Calculated properties

IrNi4 [I4/mmm]
functional: r2SCAN+rVV10
magnetization M: 0.72 μ_B/atom